DFT results

Task: estimate the LDA result for a molybdenum dopant on a niobium site (MoNb) in yttrium orthoniobate (space group P2/c, monoclinic) (on 1 of 4 sublattice sites).
Answer: net spin moment of the cell 1 μB and largest spin moment on one atom 0.727 μB

Task: estimate the MACE-MPA-0+D3(BJ) (machine-learned potential) result for the (010) face of MgSiSb2 (space group Pna21, orthorhombic) (9.0 Å thick).
Answer: surface energy 0.58 J/m2

Task: estimate the optB88-vdW result for the (11-20) surface of GaAlP2 (space group P3m1) (5.8 Å film) (remark: doubtful: it includes the strain energy of another functional's geometry).
Answer: surface energy 1.00 J/m2

Q: What does GGA-PBE give for tungsten digermanide (space group I4/mmm, tetragonal) (remark: doubtful: it includes the strain energy of another functional's geometry)?
A: The formation energy is 0.08 eV/atom.

Task: estimate the r²SCAN result for In5AlAs4P2 (space group Pmm2, orthorhombic).
Answer: formation energy -0.42 eV/atom

Q: What does HSEsol give for the (11-20) surface of In5P2AsSb2 (space group R3m) (4.4 Å film)?
A: The calculated band gap is 2.04 eV.

Q: What does LDA give for the (100) surface of TiBrCl (space group P4/nmm) (11.0 Å film)?
A: The mean distance to the nearest neighbour is 2.533 Å, the distance between the film's outermost nuclei is 10.25 Å and the shortest distance between two atoms is 2.409 Å.

Task: estimate the GGA-PBE result for InAlSTe (space group C2, monoclinic).
Answer: density 4.175 g/cm³, mean distance to the nearest neighbour 2.587 Å, lattice constant a 10.78 Å, lattice constant b 8.579 Å, lattice constant c 6.447 Å and β of the conventional cell 126.4 °